| compound | symmetry | case | functional | result |
|---|---|---|---|---|
| Ca3Mg2Ag | C2/m | neutral hydrogen interstitial defect (H_i), 36-atom simulation cell, with respect to the elemental phases | DFT-PBEsol | formation energy -0.48 eV |
| GaAl6P6As | R3m | neutral gallium-on-aluminum antisite (Ga_Al) (site 5 of 6), 42-atom simulation cell, with respect to the elemental phases | r²SCAN+D3(BJ) | formation energy 0.42 eV |
| ScSbSeTe2 | - | nanosheet | N12 | E_vac − E_CBM 3.98 eV |
| InNiBi | F-43m | (110) surface, 9.0 Å film | DFT-r2SCAN | mean nearest-neighbour (NN) spacing 2.670 angstrom; vertical distance between the film's topmost and bottommost nuclei 6.963 angstrom; minimum distance between any two atoms 2.564 angstrom |